{"formula": "Al1 C1 Ta1 Ti1", "sg": "P-6m2", "case": "boron at the carbon position, site fraction 1/8", "xc": "PET-OMAD-S (machine-learned potential)", "substitution energy [eV]": 1.05}
{"formula": "Ca1 In2 Pt4 Y1", "sg": "P-6m2", "case": "neutral calcium self-interstitial, 32-atom supercell, referenced to the pure elements", "xc": "DFT (PBEsol)", "E_f [eV]": 0.45}
{"formula": "O4 W1 Zr1", "sg": "I41/amd", "xc": "PET-OMAD-S (machine-learned potential)", "remark": "without LO-TO splitting", "ω_max(Γ) [cm⁻¹]": 619}
{"formula": "Sn5Te7", "sg": "P-3m1", "case": "Sb substituting for Sn (site 2 of 3), 1 in 15", "xc": "SCAN+rVV10", "D(E) averaged from about 0.4 eV below to about 0.4 eV above EF [states/eV per atom]": 0.488}
{"formula": "Ge1 Si3 Sn4", "sg": "Amm2", "xc": "HSE06 hybrid DFT", "computed maximum gap around the Fermi energy [eV]": 0.546, "computed E_LUMO − E_HOMO [eV]": 0.546}
{"formula": "Br5 I1 Mo1 Rb2", "sg": "I4mm", "case": "neutral iodine on the bromine site (5-fold site), supercell size: 36 atoms", "xc": "HSE06 hybrid DFT", "D(E) averaged from about 0.4 eV below to about 0.4 eV above EF [states/eV per atom]": 0.018, "total spin moment ms of the cell [μB]": 8, "maximum spin magnetic moment on a single atom [μB]": 1.647}
{"formula": "P1 Rb1 Zn1 (11-20)", "sg": "P-6m2", "case": "12.2 Å thin film", "xc": "DFT-LDA", "CBM depth below vacuum [eV]": 2.50}
{"formula": "arsenic pentasulfide", "sg": "Fdd2", "case": "chlorine at the sulfur position (next to 2 As), site fraction 1/30", "xc": "PBE0", "computed E_LUMO − E_HOMO [eV]": 2.588, "total spin moment ms of the cell [μB]": 1, "maximum spin magnetic moment on a single atom [μB]": 0.359}
{"formula": "In7GaS8", "sg": "Cm", "xc": "HSE06+D3(BJ)", "remark": "doubtful: it includes the strain energy of another functional's geometry", "ΔE_mix vs. P63/mmc GaS and P63/mmc InS [meV per atom]": 10.44}
{"formula": "P1 Te1", "sg": "C2/m", "xc": "rVV10", "computed bandgap energy [eV]": 0.00}
{"formula": "Mg2Au9Zn", "sg": "P4/mmm", "case": "Ga substituting for Au (site 1 of 4), 1 in 18", "xc": "DFT (PBEsol)", "remark": "doubtful", "D(E) averaged from about 0.4 eV below to about 0.4 eV above EF [states/eV per atom]": 0.305}
{"formula": "Au2 Nb3", "sg": "I4/mmm", "case": "tungsten at the niobium position (next to 2 Au and 12 Nb), 6.67% W doping", "xc": "r2SCAN meta-GGA", "D(E) averaged from about 0.4 eV below to about 0.4 eV above EF [states/eV per atom]": 0.597}